Within DFT-r2SCAN, FeMg₁₃ [C2/m] is found to have an average Bader charge of Mg of 0.66 e and an average Bader charge of Fe of -7.31 e.
Within r2SCAN+rVV10, C5H9N2O8Yb [C2221] is found to have an electron occupation of the 2p subshell per nitrogen atom of 4.1, a barycentre of the filled part of the N 2p band referenced to the valence band edge Ev of -5.49 eV, an electron occupation of the 1s subshell per hydrogen atom of 0.7, a barycentre of the filled part of the H 1s band referenced to the valence band edge Ev of -6.22 eV, an electron occupation of the 5d subshell per ytterbium atom of 1.2 and a barycentre of the filled part of the Yb 5d band referenced to the valence band edge Ev of -4.55 eV.